Simulation summary

[PET-OMAD-S (machine-learned potential)] palladium(II) selenide [R3m], neutral Se vacancy, Se-rich case, periodic cell with 30 atoms: ΔE_f = 1.64 eV
[PBEsol+D3(BJ)] K2SiAs2 [Ibam]: heat of formation = -0.46 eV atom⁻¹
[MACE-MPA-0 (machine-learned potential)] Pb2SeTe [Pmm2], Bi substitutional on Se, substitution level 1/8: energy of substitution = 1.47 eV
[r2SCAN+rVV10] Sc2CoSiGe [C2/m], (010) face, 5.9 Å slab: surface formation energy = 2.27 J/m2
[HSE06] HfCoAl2, (001) slab, film thickness ~13 Å, plane indexed on the ordered lattice, Ga replacing the outermost Al atoms: calculated energy band gap = 0.00 eV
[PBEsol] Sc6In2N [Fm-3m]: bulk modulus = 81 GPa
[vdW-DF-cx] manganese aluminum [Pm-3m]: D(E) averaged from about 0.4 eV below to about 0.4 eV above E_F = 1.185 states/eV per atom, degree of spin polarisation around E_F = -54.36 %, largest on-site spin moment = 2.021 μ_B [measured: MnAl (τ, P4/mmm): ordered moment = 1.94 μB (for Mn)]
[HSE06] zirconium diboride [P-3m1], Pd substitutional on Zr, substitution level 1/18: energy of substitution = 5.48 eV